Calculated properties

Compound, Space group, Functional, Real permittivity ε′ at 633 nm, Imaginary part of the relative permittivity at 633 nm
CoPdGa2, "P4/mmm, No. 123", DFT (r2SCAN), 2.3, 10
LaPdGe2, "Cmcm, No. 63", DFT (r2SCAN), 0.27, 15
Fe2Ni9Rh, "P4/mmm, No. 123", DFT (r2SCAN), -13, 31
Ca2IrGa, R3m, r2SCAN+rVV10, 0.55, 12
Sr2AuIn, P21/m, DFT (r2SCAN), -8.6, 8.5
HfPt9Al2, P4/mmm, DFT (r2SCAN), 19, 33
Y4Ge2SeS, P2/m, DFT (r2SCAN), 4.7, 10
Sc2Pt2In, "Immm, No. 71", DFT (r2SCAN), 2.9, 15
YCuIn, Pmma, DFT (r2SCAN), -3.3, 18
PdPt2Sn4, "R-3m, No. 166", DFT (r2SCAN), -4.8, 17
Pd2AgBi, "P4/mmm, No. 123", DFT (r2SCAN), -4.8, 23
RhZn7, "Fm-3m, No. 225", DFT (r2SCAN), -4.4, 24
Ca2Rh5B4, "Fmmm, No. 69", DFT (r2SCAN), -1.5, 18
Y3PdCd3Ge2, "P-62m, No. 189", DFT (r2SCAN), 5.9, 18
Ca2La3Rh2, "C2/m, No. 12", DFT (r2SCAN), -3.7, 14
WMoPt3, "C2/m, No. 12", DFT (r2SCAN), -3.9, 36
La4Rh3, "R-3m, No. 166", DFT (r2SCAN), 1.7, 18
LaMg8Al4, I4/mmm, DFT (r2SCAN), -23, 28
Nb3Zn3C, "Fd-3m, No. 227", DFT (r2SCAN), 4.7, 22
MoRh2Pt2, "C2/m, No. 12", DFT (r2SCAN), -17, 53
LiPd2Sn2, "P-3m1, No. 164", DFT (r2SCAN), 2.7, 20
YScSb2, "P4/mmm, No. 123", r2SCAN+rVV10, 7.6, 14
Sr3Mg2Au4, C2/m, DFT (r2SCAN), -9.9, 12
Y2Ir3Si, "R-3m, No. 166", DFT (r2SCAN), 3.0, 22